near-interface Ge dangling bond with three Ge back-bonds at SiO₂/Ge(001), 0.7 Å into the Ge from interface 1, total charge 0, reaction: Ge• + HCl → Ge-Cl + H; LC-ωPBE (remark: one path at one site in one model; an end point may not be fully relaxed; not checked against measurements); reaction energy referenced to isolated reactants, with the products fully separated 1.33 eV
a Si dangling bond (backed by two O and one Si) near the interface of SiO2 on Si0.75Ge0.25(110) strained to Si, 1.4 Å into the amorphous SiO2 from interface 1, total charge 0, reaction: Si• + H2 → Si-H + H; r2SCAN (remark: one path at one site in one model; the same calculation in HSE06 missed its lab check); reaction energy referenced to isolated reactants, with the products fully separated 0.85 eV
Si dangling bond backed by C_2O in the interface region of SiO₂ on the 3C-SiC(001) substrate, 0.8 Å into the 3C-SiC from interface 1, total charge 0, reaction: Si• + HF → Si-F + H; r2SCAN (remark: one path at one site in one model; not checked against measurements); reaction energy referenced to isolated reactants, with the products fully separated 0.38 eV
Si₂Ge≡Si• centre near the HfO₂/SiO₂/Si₀.₇₅Ge₀.₂₅(001) interface, Si₀.₇₅Ge₀.₂₅ pseudomorphically strained to Si, 0.4 Å into the Si0.75Ge0.25 from interface 1, the upper (001) face of Si0.75Ge0.25 against SiO2, total charge 0, reaction: Si• + H2 → Si-H + H; r2SCAN (remark: one path at one site in one model; the same calculation in HSE06 missed its lab check); reaction energy referenced to isolated reactants, with the products fully separated 1.20 eV
Si(001) surface covered with SiO₂, Si dangling bond (backed by three Si, a centre of the Pb family) near the interface, 0.9 Å into the Si from interface 1, total charge 0, reaction: Si• + H2 → Si-H + H; r²SCAN+rVV10 (remark: one path at one site in one model; the same calculation in HSE06 missed its lab check); reaction energy referenced to isolated reactants, with the products fully separated 1.14 eV
near-interface Si dangling bond with three Si back-bonds at HfO₂/Si(001), 0.6 Å into the Si from interface 1, the upper (001) face of Si against HfO2, total charge 0, reaction: Si• + H2 → Si-H + H; r2SCAN (remark: one path at one site in one model; the same calculation in HSE06 missed its lab check); reaction energy referenced to isolated reactants, with the products fully separated 1.37 eV
a Si dangling bond (backed by three Si) near the interface of HfO2/SiO2 on Si(001), 0.6 Å into the Si from interface 4, the lower (001) face of Si against SiO2, total charge 0, reaction: Si• + HF → Si-F + H; LC-ωPBE (remark: one path at one site in one model; not checked against measurements); reaction energy referenced to isolated reactants, with the products fully separated 0.44 eV
Ge_DB (three Ge neighbors) in the vicinity of the interface between N-containing GeO₂ and Ge(001), 0.9 Å into the Ge from interface 1, total charge 0, reaction: Ge• + H2 → Ge-H + H; r2SCAN (remark: one path at one site in one model; an end point may not be fully relaxed; not checked against measurements); reaction energy referenced to isolated reactants, with the products fully separated 1.63 eV
a Ge dangling bond (backed by three Ge) near the interface of Al2O3 on Ge(001), 0.6 Å into the Ge from interface 2, the lower (001) face of Ge against Al2O3, total charge 0, reaction: Ge• + H2 → Ge-H + H; r²SCAN+rVV10 (remark: one path at one site in one model; an end point may not be fully relaxed; not checked against measurements); reaction energy referenced to isolated reactants, with the products fully separated 1.63 eV
Si dangling bond (two Si and one O back bonds) near the interface of Al₂O₃ on Si(001) with a SiO₂ interlayer, 0.5 Å into the Si from interface 1, the upper (001) face of Si against SiO2, total charge 0, reaction: Si• + H2 → Si-H + H; HSE06 (remark: one path at one site in one model; this method missed its lab check); reaction energy referenced to isolated reactants, with the products fully separated 0.91 eV